BiSbSeTe₂ (space group Cm, #8)
functional: vdW-DF
remark: doubtful: the gap is so narrow that the bands may be inverted
electron band mass: 0.09 m_e

Sn₂Ti₂ZrS₁₀, two-dimensional structure
functional: hybrid DFT (HSE06)
electron affinity χ: 5.66 eV

Ni₂CoRu (space group P-6m2, #187), (11-20) surface plane, 6.4 Å thin film
functional: WC
net magnetic moment μ: 0.81 μB/atom

TiZrHf₂Se₈ (space group P1, #1), neutral Se vacancy defect (v_Se) (site 8 of 8), 24-atom simulation cell, with respect to the elemental phases
functional: HSE06+D3(BJ)
remark: doubtful: it includes the strain energy of another functional's geometry
formation enthalpy: 4.06 eV

Nb₃AsP₂ (space group Fdd2, #43), (010) surface plane, 7.1 Å thin film
functional: DFT-PBEsol
ionisation energy: 4.23 eV

In₂Ti₆O (space group P-3m1, #164)
functional: DFT-PBEsol
atomic volume: 15.7 Å3/atom

HgLiCsSe₂ (space group I-4m2, #119)
functional: DFT (LDA)
calculated energy band gap: 0.83 eV

Al₃CuPd₂ (space group P4/mmm, #123)
functional: hybrid DFT (HSE06)
remark: doubtful: it includes the strain energy of another functional's geometry
formation energy from the elements: -0.78 eV/atom